First-principles data

formula; symmetry; system; theory; remark; highest-frequency Γ mode without LO–TO splitting [1/cm]
AgCuZnSiTe4; I-4; -; PBEsol; without LO-TO splitting; 339
CrTaTi; Imma; -; PBEsol; without LO-TO splitting; 392
NbS2; -; sheet; PBEsol; without LO-TO splitting; 405
MnHfO4; P21/c; -; MACE-MPA-0 (machine-learned potential); without LO-TO splitting; 737
Sr4GeSeBr2; P2/m; -; PET-OMAD-S (machine-learned potential); without LO-TO splitting; 173
Mg2Cd5S6Se; R3m; -; PET-OMat-S+D3(BJ) (machine-learned potential); without LO-TO splitting; 381
Y2TaCo2; Immm; -; SevenNet-0 (machine-learned potential); without LO-TO splitting; 185
C5H5BrNO4Re; P-1; at 2 GPa; rVV10; without LO-TO splitting; 3248
SnPb2ZnTe4; P2/m; -; MACE-MPA-0 (machine-learned potential); without LO-TO splitting; 112
ZnTiLa2Sb2O2; P-4m2; -; HSE06; without LO-TO splitting; 403
NiPdBa2Sb2; P-6m2; -; PBEsol; without LO-TO splitting; 211
ordered ZnS0.2Te0.8; Imm2; -; PBEsol; without LO-TO splitting; 296
HfSi5N8; I-4; -; PBEsol; without LO-TO splitting; 957
Pt5ZnSi; P4/mmm; -; PET-OMat-S (machine-learned potential); without LO-TO splitting; 354
Pb7Sc3; Cmmm; -; r2SCAN; without LO-TO splitting; 167
NiCoAg5Fe3; Pm; -; PET-OMat-S (machine-learned potential); without LO-TO splitting; 215